Computed values

- Cd2Zn3Te5 (Cm), neutral Te vacancy (site 4 of 5), 30-atom cell, from the pure elements: r²SCAN+rVV10 (remark: doubtful: it includes the strain energy of another functional's geometry) ΔEf 3.3 eV
- NbV5MoMn (Amm2): BEEF-vdW density of states within about 0.4 eV of the Fermi energy 1.124 states/eV per atom